Calculated properties

We ran rev-vdW-DF2 on an ordered monolayer of the carboxylic acid C7H5F9O2 (R-COOH → RCOO* + H*, R = 1H,1H,2H,2H-perfluorohexyl, H* on a surface anion) on bare (101) surface of anatase TiO2 (2.07 molecules per nm², 2 per cell) (remark: not checked against measurements) and found that its per-molecule reaction energy ΔE_r (from the uncoated surface and gaseous reactant, ΔE_r < 0 favorable) is -1.71 eV and its SAM formation energy per area vs the unfunctionalized surface and gas-phase precursor (favorable when negative) is -3.5 eV/nm².
We ran optB88-vdW//rev-vdW-DF2 on CHCHCHCHC* → CHCCHCHC* + H* on η2-CuAl(001) (Al/Cu-terminated, axis convention b < c < a) (remark: the same calculation in rev-vdW-DF2 missed its lab check) and found that its E_TS − E_IS, with the adsorbed reactant as initial state is 1.39 eV.
We ran PBEsol on HSE06 geometries on a complex of an oxygen vacancy and niobium incorporated on the zirconium sublattice (V_O–Nb_Zr) in monoclinic zirconium dioxide (P2_1/c) (charge 0, spin 1/2, on the O site with 4 Zr at a mean 2.21 Å, about C1 symmetry, nucleus: Zr with 6 O at 2.04 to 2.25 Å, 3.46 Å from the atom with the most spin) (remark: hardly checked against measurements for such a metal; the isotropic part lacks core polarization) and found that its ⁹¹Zr anisotropic hyperfine coupling constant b (A∥ = a + 2b) is -1.45 MHz.
When a free-standing (110) slab of tetragonal (P42/nmc) Hf0.5Zr0.5O2 with 6 cation layers (indexed on a 3.6 × 3.6 × 5.2 Å cell, Hf and Zr in alternate planes, with 2 HF taken up on each face per 26 Å² cell) is calculated with r²SCAN+rVV10 (remark: not checked against measurements; the bare film is only metastable; it may have no barrier to the lower form; only metastable), the adsorption energy per HF relative to the bare film (negative if favorable) is -2.633 eV.
When niobium incorporated on the zinc sublattice (Nb_Zn) in MgZn3Se4 (P-43m) (an ordered alloy) is calculated with r2SCAN (remark: the spin is unsure), the on-site magnetic moment of Nb in the 0 charge state, integrated over the PAW sphere is 1.96 μB.
We ran r²SCAN ΔSCF on a complex of magnesium incorporated on the silicon sublattice and fluorine incorporated on the carbon sublattice (Mg_Si–F_C) in 4H-silicon carbide (4H polytype, charge -1, on the C site with 4 Si at 1.89 Å and the Si site with 4 C at 1.89 to 1.90 Å, atom: F with 1 Si at 1.64 Å and 1 Mg at 1.90 Å, part of the defect) (remark: such values missed their lab check, which had only other elements) and found that its F 1s BE shift referenced to the fluorine-on-carbon defect with charge +1 is -1.21 eV, its initial-state component of the F 1s XPS chemical shift, referenced to fluorine substituting for carbon in the +1 charge state is -1.56 eV and its final-state contribution to the F 1s core-level shift relative to F on the C site in charge state +1 is 0.35 eV.
We ran HSE06 on I on Se's site in wurtzite CdSe (P63mc) (with the pure elements as reservoirs) (remark: not checked against measurements) and found that its formation energy with the Fermi level at midgap is 0.08 eV, its favored charge state for the Fermi level at the gap center is 1 e and its formation energy in the +1 charge state with the Fermi level at the valence band maximum is -0.71 eV.
We ran transition-state theory on HSE06-D3(BJ)//r²SCAN+rVV10 with a ωB97M-V cluster correction on the reaction N-H* + SiBr4 → N-SiBr3* + HBr (first ligand exchange) on β-phase Si3N4(0001) at coverages of 6.0 NH2 nm⁻² and 6.0 NH nm⁻² (1.50 nm² cell) (remark: r2SCAN+rVV10 missed its lab check on barriers) and found that its common logarithm of the reaction rate in s⁻¹ per open site under 1 Torr of reactant gas at 100 °C is 2.3, its common logarithm of the reaction rate in s⁻¹ per open site under 1 Torr of reactant gas at 200 °C is 1.8, its common logarithm of the reaction rate in s⁻¹ per open site under 1 Torr of reactant gas at 300 °C is 1.5, its common logarithm of the reaction rate in s⁻¹ per open site under 1 Torr of reactant gas at 400 °C is 1.4, its log10 of the rate constant (s⁻¹) for reaction from the adsorbed state at 100 °C is 7.5 and its log10 of the rate constant (s⁻¹) for reaction from the adsorbed state at 200 °C is 8.4.